First-principles data

DFT-HSE06 predicts that N_O point defect close to the interface of amorphous HfO2 on amorphous In3GaZn2O8 (6.4 Å from interface 1 on the amorphous In3GaZn2O8 side) (remark: one site in one model; shallow levels aren't counted; includes a wider rearrangement of the stack; a more oxidized form may be more stable; its depth differs with its charge) has a q(EF = E_VBM), a-In3GaZn2O8 of 5 e.